First-principles data

When stannite Cu₂MgSnSe₄ is calculated with r2SCAN+rVV10, the magnetization M is 0.00 μB per atom.
We ran r2SCAN+rVV10 on monoclinic AgHg₂InS₄ [Cm] and found that its magnetization M is 0.00 μB per atom.
When trigonal Bi₂Sc₆N₃S₂ [P3̄m1] is calculated with r2SCAN, the magnetization M is 0.00 μB per atom.
We ran r2SCAN on Zr3C2As2 [P63/mmc] and found that its magnetization M is 0.00 μB per atom.
We ran r2SCAN on hexagonal LiNiAl₂ [P6₃/mmc] and found that its magnetization M is 0.00 μB per atom.
We ran r2SCAN+rVV10 on NaFe2SbO4(SO4)2 [P-1] and found that its magnetization M is 0.00 μB per atom.
When orthorhombic BaGd₂NiO₅ [Immm] is calculated with r2SCAN, the magnetization M is 0.00 μB per atom.
When monoclinic Mg₆TiO₈ [C2] is calculated with HSE06, the magnetization M is 0.00 μB per atom.
We ran r2SCAN+rVV10 on NaCl-type BaS and found that its magnetization M is 0.00 μB per atom.
We ran r2SCAN on Ta2Mn2Co3NiSb4 [C2] and found that its magnetization M is 0.75 μB per atom.
When C54 TiSi₂ [Fddd] is calculated with PBEsol, the magnetization M is 0.00 μB per atom.
We ran r2SCAN on hexagonal Hf₂ZrNbWC₅ [P6₃mc] and found that its magnetization M is 0.00 μB per atom.
We ran r2SCAN+U+rVV10 on monoclinic CuGa₂Si₄O₁₂ [C2] (remark: the magnetic order is undecided) and found that its magnetization M is 0.05 μB per atom.
When cubic GeAs₄Se₈ [F4̄3m] is calculated with r2SCAN+rVV10, the magnetization M is 0.00 μB per atom.
When tetragonal Y₂ZrSi₂ [P4/mbm] is calculated with r2SCAN, the magnetization M is 0.00 μB per atom.
We ran HSE06 on cubic Bi₁₃O₂₀ [I23] (remark: the magnetic order is undecided) and found that its magnetization M is 0.03 μB per atom.
We ran PBEsol on tetragonal LiPt₄CuZnAl [P4/mmm] and found that its magnetization M is 0.00 μB per atom.
When cubic LaBi₃O₆ [Ia3̄] is calculated with PBEsol, the magnetization M is 0.00 μB per atom.
When tetragonal La₂BiO₂ [I4/mmm] is calculated with r2SCAN, the magnetization M is 0.00 μB per atom.
We ran HSE06+D3 on tetragonal AgAlSi₂As₄ [I4̄] and found that its magnetization M is 0.00 μB per atom.
We ran r2SCAN+rVV10 on hexagonal AgTa₃S₆ [P6₃/mcm] and found that its magnetization M is 0.00 μB per atom.
When trigonal In₂(CN₂)₃ [P3̄1c] is calculated with r2SCAN, the magnetization M is 0.00 μB per atom.
When monoclinic InMo₃SeS₂ [Pm] is calculated with r2SCAN+rVV10, the magnetization M is 0.00 μB per atom.
We ran r2SCAN on tetragonal CoNi₂OsRh₂Pt₄ [P4mm] (remark: the magnetic order is undecided) and found that its magnetization M is 0.00 μB per atom.
We ran r2SCAN on tetragonal RuPt₈ [P4/nmm] and found that its magnetization M is 0.00 μB per atom.
When rhombohedral V₁₄N₁₅ [R3̄m] is calculated with r2SCAN (remark: the magnetic order is undecided), the magnetization M is 0.00 μB per atom.
When orthorhombic CsAgHfTe₃ [Cmcm] is calculated with r2SCANh, the magnetization M is 0.00 μB per atom.
We ran r2SCAN on trigonal ZrSi₂O₆ [P3̄1m] and found that its magnetization M is 0.00 μB per atom.
When monoclinic Cs₂RbLaF₆ [P2₁/c] is calculated with r2SCAN, the magnetization M is 0.00 μB per atom.
When Si4O7S2 [P1] is calculated with r2SCAN, the magnetization M is 0.00 μB per atom.
When TlBe31PTe31 [Cm] is calculated with r2SCAN, the magnetization M is 0.00 μB per atom.
When trigonal Ta₄Al₄Si₂C₉ [P3̄m1] is calculated with r2SCAN, the magnetization M is 0.00 μB per atom.